DFT results

the reaction H2O + Ti(NH2)3(NHTi(NH2)3) → Ti(NH2)4 + Ti(OH)(NH2)3 in aqueous solution (undissociated molecules at 1 mol/L in pure water, no explicit solvent) was studied in ωB97M-V/SMD//B3LYP-D4 (remark: checked against only a few measurements), where its ΔG_rxn at 25 °C equals -93.4 kJ/mol and its electronic reaction energy ΔE equals -76.7 kJ/mol.
Within PBE0-D3(BJ)/SMD//B3LYP-D4, the reaction H2O + SiCl(SiH3)3 → HCl + Si(OH)(SiH3)3 in aqueous solution (undissociated molecules at 1 mol/L in pure water, no explicit solvent) (remark: checked against only a few measurements) is found to have a ΔG_rxn at 25 °C of 27.0 kJ/mol.
the reaction HF + Si(NH2)3(NHSiH3) → SiH3(NH2) + SiF(NH2)3 in aqueous solution (undissociated molecules at 1 mol/L in pure water, no explicit solvent) was studied in PBE0-D3(BJ)/SMD//B3LYP-D4 (remark: checked against only a few measurements; the continuum hydrates HF too weakly), where its ΔG_rxn at 25 °C equals -81.1 kJ/mol.
the reaction HF + Si(NH2)4 → NH3 + SiF(NH2)3 in aqueous solution (undissociated molecules at 1 mol/L in pure water, no explicit solvent) was studied in ωB97M-V/C-PCM//B3LYP-D4 (remark: checked against only a few measurements), where its ΔG_rxn at 25 °C equals -98.0 kJ/mol.
the reaction HF + SiH3Br → HBr + SiH3F in aqueous solution (undissociated molecules at 1 mol/L in pure water, no explicit solvent) was studied in DLPNO-CCSD(T)/CBS//B3LYP-D4 plus ωB97M-V/SMD solvation (remark: checked against only a few measurements; the continuum hydrates HF too weakly), where its ΔG_rxn at 25 °C equals -26.0 kJ/mol.
the reaction Si(OH)2(NH2)(NHSiH3) + H2O → SiH3(NH2) + Si(OH)3(NH2) in aqueous solution (undissociated molecules at 1 mol/L in pure water, no explicit solvent) was studied in LC-ωPBE-D3(BJ)/SMD//B3LYP-D4 (remark: checked against only a few measurements), where its ΔG_rxn at 25 °C equals -34.6 kJ/mol.
the aqueous reaction HF + SiCl(OH)2(NHSiH3) → SiH3(NH2) + SiFCl(OH)2 (undissociated molecules at 1 mol/L in pure water, no explicit solvent) was studied in PBE0-D3(BJ)/SMD//B3LYP-D4 (remark: checked against only a few measurements; the continuum hydrates HF too weakly), where its ΔG_rxn at 25 °C equals -57.0 kJ/mol.
the reaction H2O + Si(OH)(GeH3)2(SiH3) → Si(OH)2(GeH3)2 + SiH4 in aqueous solution (undissociated molecules at 1 mol/L in pure water, no explicit solvent) was studied in ωB97M-V/SMD//B3LYP-D4 (remark: checked against only a few measurements), where its ΔG_rxn at 25 °C equals -102.3 kJ/mol and its electronic reaction energy ΔE equals -85.3 kJ/mol.